First-principles data

With GGA-PBEsol, we obtain for interstitial O next to a vacancy of Al in Zr4Al3 [P6/mmm] (remark: not checked against measurements; a lower pair with a displaced host atom isn't counted) a formation energy relative to that of O's most stable site (extreme Zr-rich limit, where a native defect costs no energy) of 0.60 eV, a formation energy relative to that of O's most stable site (extreme Al-rich limit, where a native defect costs no energy) of 2.18 eV and a formation energy relative to that of O's most stable site (chemical potentials midway between their two extremes) of 1.39 eV.
With r²SCAN, we obtain for an oxygen interstitial in PtAl₂ [Fm3̄m, No. 225] (with one Pt atom displaced off-site) (remark: not checked against measurements; a lower pair with a displaced host atom isn't counted) a formation energy relative to that of O's most stable site (extreme Pt-rich limit, where a native defect costs no energy) of 0.00 eV, a formation energy relative to that of O's most stable site (extreme Al-rich limit, where a native defect costs no energy) of 0.99 eV and a formation energy relative to that of O's most stable site (chemical potentials midway between their two extremes) of 0.25 eV.
With RPBE, we obtain for an oxygen interstitial in Ni₂Si [Pnma, No. 62] (remark: not checked against measurements) a formation energy relative to that of O's most stable site (extreme Ni-rich limit, where a native defect costs no energy) of 0.31 eV.